{"formula": "fourth transition state in the aqueous cleavage of the Ti-O bond of Ti(OH)3-OTi(OH)3 (a cluster model of TiO2) by HF2⁻", "case": "3 further explicit waters, etchant at 1 mol/L, a path on which the metal first binds the new group; at this point: Ti-O breaks", "xc": "B3LYP-D4/C-PCM", "Ti–O(leaving group) distance [angstrom]": 3.321, "absolute value of the imaginary frequency [cm^-1]": 65}